Relaxed structures from a DFT study of the reaction Mo(C6H6)2* → Mo(C6H6)* + C6H6* on Si-terminated tetragonal MoSi2(112) precovered with 6.1 Cl per nm²

They can include metastable forms and reference structures, such as a clean host or a free molecule. Learned potentials proposed many of the starting structures, and made any amorphous part.

A slab (Cl10Mo32Si80), relaxed in rev-vdW-DF2 with the first 64 atoms held:
122
Lattice="12.8556 0 0 -0.0108 12.8556 0 0 0 30" pbc="T T F"
Si 0.033 0.033 6
Si 6.461 0.033 6
Si 3.244 3.247 6
Si 9.672 3.247 6
Si 0.028 6.461 6
Si 6.456 6.461 6
Si 3.239 9.675 6
Si 9.667 9.675 6
Si 4.03 0.817 6.673
Si 10.458 0.817 6.673
Si 0.814 4.031 6.673
Si 7.242 4.031 6.673
Si 4.025 7.245 6.673
Si 10.453 7.245 6.673
Si 0.808 10.459 6.673
Si 7.236 10.459 6.673
Mo 1.63 1.631 7.321
Mo 8.058 1.631 7.321
Mo 4.841 4.845 7.321
Mo 11.269 4.845 7.321
Mo 1.624 8.059 7.321
Mo 8.052 8.059 7.321
Mo 4.836 11.273 7.321
Mo 11.263 11.273 7.321
Si 5.657 2.445 7.968
Si 12.085 2.445 7.968
Si 2.44 5.659 7.968
Si 8.868 5.659 7.968
Si 5.652 8.873 7.968
Si 12.079 8.873 7.968
Si 2.435 12.087 7.968
Si 8.863 12.087 7.968
Si 0.015 0.015 8.641
Si 6.443 0.015 8.641
Si 3.226 3.229 8.641
Si 9.654 3.229 8.641
Si 0.01 6.443 8.641
Si 6.438 6.443 8.641
Si 3.221 9.657 8.641
Si 9.649 9.657 8.641
Mo 4.042 0.829 9.289
Mo 10.47 0.829 9.289
Mo 0.826 4.043 9.289
Mo 7.253 4.043 9.289
Mo 4.037 7.257 9.289
Mo 10.465 7.257 9.289
Mo 0.82 10.471 9.289
Mo 7.248 10.471 9.289
Si 1.642 1.643 9.937
Si 8.069 1.643 9.937
Si 4.853 4.857 9.937
Si 11.281 4.857 9.937
Si 1.636 8.071 9.937
Si 8.064 8.071 9.937
Si 4.847 11.285 9.937
Si 11.275 11.285 9.937
Si 5.639 2.427 10.609
Si 12.066 2.427 10.609
Si 2.422 5.641 10.609
Si 8.85 5.641 10.609
Si 5.633 8.855 10.609
Si 12.061 8.855 10.609
Si 2.417 12.069 10.609
Si 8.845 12.069 10.609
Mo 0.022 0.038 11.239
Mo 0.019 6.442 11.25
Mo 6.444 6.441 11.244
Mo 6.458 0.008 11.261
Mo 3.224 3.231 11.257
Mo 9.676 3.23 11.281
Mo 3.22 9.67 11.265
Mo 9.656 9.668 11.263
Si 4.011 7.244 11.84
Si 4.037 0.813 11.871
Si 10.411 0.879 11.886
Si 0.813 4.033 11.864
Si 7.238 4.007 11.855
Si 10.463 7.224 11.858
Si 7.223 10.47 11.862
Si 0.837 10.489 12.041
Si 1.619 1.621 12.597
Si 11.323 11.106 12.558
Si 4.853 4.829 12.693
Si 11.288 4.837 12.713
Si 1.586 8.047 12.673
Si 8.055 8.048 12.718
Si 8.064 1.614 12.791
Si 4.836 11.255 12.759
Mo 5.63 2.43 13.122
Mo 2.435 5.641 13.147
Mo 8.836 5.645 13.101
Mo 5.633 8.816 13.138
Mo 12.133 2.413 13.239
Mo 12.014 8.762 13.181
Mo 8.792 12.023 13.206
Mo 2.427 12.108 13.204
Si 6.463 0.021 13.821
Si 3.301 3.208 13.835
Si 0.061 6.391 13.817
Si 6.524 6.437 13.829
Si 3.303 9.521 13.796
Si 9.662 9.591 13.821
Si 9.424 3.356 13.859
Si 11.216 0.068 13.977
Si 4.162 7.033 14.305
Si 7.321 10.183 14.449
Si 0.612 0.449 14.518
Si 4.134 0.674 14.508
Si 1.019 3.89 14.471
Si 7.086 4.054 14.493
Si 10.458 7.04 14.461
Si 1.82 10.74 15.139
Cl 10.844 2.942 15.448
Cl 12.812 9.653 15.461
Cl 9.682 12.665 15.572
Cl 0.983 4.164 16.546
Cl 7.244 10.276 16.536
Cl 0.619 0.718 16.601
Cl 4.289 0.89 16.582
Cl 7.134 4.04 16.586
Cl 10.49 7.059 16.553
Cl 2.537 10.672 17.068
